Computed values

| crystal | system | functional | remark | result |
|---|---|---|---|---|
| Si-C scission of SiF3-C6H5 by HF2⁻ in water, modelling a low-k film before or after plasma exposure | with 3 extra explicit water molecules and 1 M etchant, via an associative route | ωB97M-V/SMD//B3LYP-D4 | this method missed its lab check; the change with temperature is unreliable | Gibbs energy barrier at 80 °C (largest rise from the reactants or any minimum reached first) 86.4 kJ/mol; log10 of the Eyring rate per bond in s⁻¹ (80 °C, 1 mol/L of etchant) 0.1 |
| breaking of the Si-O bond in a cluster model of SiO2, Si(OSiH3)F2-OSiH3, on reaction with H3PO4 in the aqueous phase | 1 extra explicit H2O, etchant concentration 1 mol/L, stepwise via adduct | ωB97M-V/SMD//B3LYP-D4 | this method missed its lab check; the change with temperature is unreliable | Gibbs energy barrier at 80 °C (largest rise from the reactants or any minimum reached first) 67.0 kJ/mol; log10 of the Eyring rate per bond in s⁻¹ (80 °C, 1 mol/L of etchant) 3.0; Gibbs energy barrier at 160 °C (largest rise from the reactants or any minimum reached first) 83.5 kJ/mol; log10 of the Eyring rate per bond in s⁻¹ (160 °C, 1 mol/L of etchant) 2.9 |
| aqueous-phase scission of the Si-O linkage by H2F3⁻ in the Si(CH3)(OH)2-OSi(OH)3 cluster representing an organosilicate low-κ dielectric | with 3 extra explicit water molecules and 1 M etchant, via an associative route | ωB97M-V/SMD//B3LYP-D4 | this method missed its lab check; the change with temperature is unreliable | Gibbs energy barrier at 80 °C (largest rise from the reactants or any minimum reached first) 73.8 kJ/mol; log10 of the Eyring rate per bond in s⁻¹ (80 °C, 1 mol/L of etchant) 2.0 |
| the aqueous cleavage of the Ga-Sb bond of Ga(OH)2(H2O)-SbH2 (a cluster model of GaSb) by HBr | 3 further explicit waters, etchant at 1 mol/L, its parts already together, a path on which the metal first binds the new group | ωB97M-V/SMD//B3LYP-D4 | this method missed its lab check; the change with temperature is unreliable; the metal has fewer neighbors than in many solids, so may react far more easily than its film; the metal may hold too few waters; ωB97M-V's barriers on metals are below measured ones | Gibbs energy barrier at 80 °C (largest rise from the reactants or any minimum reached first) 108.1 kJ/mol; log10 of the Eyring rate per bond in s⁻¹ (80 °C, 1 mol/L of preassociated etchant) -3.1 |
| H2O attack and B-N bond breaking in B(NH2)(OH)-NHB(NH2)2 (cluster representing boron nitride), in water | neat H₂O, associative path, 3 added explicit H₂O | ωB97M-V/SMD//B3LYP-D4 | this method missed its lab check; the change with temperature is unreliable | Gibbs energy barrier at 80 °C (largest rise from the reactants or any minimum reached first) 96.7 kJ/mol; log10 of the Eyring rate per bond in s⁻¹ (80 °C, in pure water) -1.4; Gibbs energy barrier at 160 °C (largest rise from the reactants or any minimum reached first) 112.7 kJ/mol; log10 of the Eyring rate per bond in s⁻¹ (160 °C, in pure water) -0.6 |
| aqueous-phase scission of the silicon–germanium bond in SiF3-Ge(GeH3)3 (a molecular model for SiGe) by the OH⁻ ion | with 3 extra explicit water molecules and 1 M etchant, via an associative route | ωB97M-V/SMD//B3LYP-D4 | this method missed its lab check; the change with temperature is unreliable; rough, as its top isn't a saddle; ωB97M-V's barriers for Ge and SiGe are far above those from measured etch rates | Gibbs energy barrier at 80 °C (largest rise from the reactants or any minimum reached first) 47.9 kJ/mol; log10 of the Eyring rate per bond in s⁻¹ (80 °C, 1 mol/L of etchant) 5.8 |
| breaking of the Ge-O bond in a cluster model of GeO2, Ge(OGeH3)2(OH)-OGeH3, on reaction with HF in the aqueous phase | with 3 extra explicit water molecules and 1 M etchant, via an associative route | ωB97M-V/SMD//B3LYP-D4 | this method missed its lab check; the change with temperature is unreliable | Gibbs energy barrier at 80 °C (largest rise from the reactants or any minimum reached first) 56.7 kJ/mol; log10 of the Eyring rate per bond in s⁻¹ (80 °C, 1 mol/L of etchant) 4.5 |
| oxidation by aqueous H2O2 of the Si–Si bond in silicon modeled as a SiF3–SiH2SiH3 cluster | stepwise oxidative pathway, 1 M etchant, 3 added explicit waters | ωB97M-V/SMD//B3LYP-D4 | this method missed its lab check; the change with temperature is unreliable | Gibbs energy barrier at 80 °C (largest rise from the reactants or any minimum reached first) 69.4 kJ/mol; log10 of the Eyring rate per bond in s⁻¹ (80 °C, 1 mol/L of etchant) 2.6 |
| the aqueous cleavage of the Si-O bond of Si(OH)3-OH by water | 1 further explicit water, in pure water, associative path | ωB97M-V/SMD//B3LYP-D4 | this method missed its lab check; the change with temperature is unreliable | Gibbs energy barrier at 80 °C (largest rise from the reactants or any minimum reached first) 115.6 kJ/mol; log10 of the Eyring rate per bond in s⁻¹ (80 °C, in pure water) -4.2; Gibbs energy barrier at 160 °C (largest rise from the reactants or any minimum reached first) 128.7 kJ/mol; log10 of the Eyring rate per bond in s⁻¹ (160 °C, in pure water) -2.6 |
| wet-chemical oxidation by H2SO5 of the Si-C bond of Si(OH)F2-CH2SiH3, a molecular cluster representing SiC or SiCO, in water | +3 explicit H2O, [preassociated etchant] = 1 M, stepwise oxidation | ωB97M-V/SMD//B3LYP-D4 | this method missed its lab check; the change with temperature is unreliable; probably too high, as this functional overestimates saddles with a long O-O bond | Gibbs energy barrier at 80 °C (largest rise from the reactants or any minimum reached first) 143.5 kJ/mol; log10 of the Eyring rate per bond in s⁻¹ (80 °C, 1 mol/L of preassociated etchant) -8.4; Gibbs energy barrier at 130 °C (largest rise from the reactants or any minimum reached first) 152.1 kJ/mol; log10 of the Eyring rate per bond in s⁻¹ (130 °C, 1 mol/L of preassociated etchant) -6.8 |
| rupture of the Si–O linkage of Si(CH2CH2CF3)(CH3)2–OSiH3 by aqueous F⁻, as a cluster model of a silylated oxide or low-k film | with 3 extra explicit water molecules and 1 M etchant, via an associative route | ωB97M-V/SMD//B3LYP-D4 | this method missed its lab check; the change with temperature is unreliable | Gibbs energy barrier at 80 °C (largest rise from the reactants or any minimum reached first) 96.8 kJ/mol; log10 of the Eyring rate per bond in s⁻¹ (80 °C, 1 mol/L of etchant) -1.5 |
| aqueous Ti–N bond cleavage by H2O2 (O–O bond intact) in the TiF3-NHTi(OH)3 cluster model of an oxidized titanium nitride surface | 3 additional explicit waters, etchant concentration 1 mol/L, via initial coordination of the entering group to the metal | ωB97M-V/SMD//B3LYP-D4 | this method missed its lab check; the change with temperature is unreliable; the metal has fewer neighbors than in many solids, so may react far more easily than its film; the metal may hold too few waters; ωB97M-V's barriers on metals are below measured ones; forms with a further bridge, which can be much lower, were left out | Gibbs energy barrier at 80 °C (largest rise from the reactants or any minimum reached first) 32.0 kJ/mol; log10 of the Eyring rate per bond in s⁻¹ (80 °C, 1 mol/L of etchant) 8.1 |